DFT results

1. TaNbSb2 (space group Imm2, No. 44), (010) face, 9.3 Å thick: DFT (PBE) work function 4.6 eV